{"formula": "clean Si(100)-p(2×2) with buckled dimers", "case": "band of the Si-N stretch of N bonded to two C and Si (mixed with the motion of the slab's own bonds; symmetric N-C stretch of CH3 bonded to N; one mode per cell) at the reacting site after the step SiMe3(NMe2) → SiMe3* + NMe2*, 1.2 nm² cell", "xc": "GGA-PBEsol", "remark": "not checked against measurements; the product may have lower forms; rough, from few k-points", "total in-plane IR intensity per cell (both components added) [km/mol]": 21}